Computed values

The Au_Si–F_i pair in diamond cubic Si (charge +1, spin 1/2, about Cs symmetry, nucleus: Si with 4 Si at 2.35 to 2.36 Å, 3.69 Å from the atom with the most spin, mean of 2 alike) was studied in PBEsol on HSE06 geometries, where its Voronoi atomic spin population ρ equals 0.020 electrons.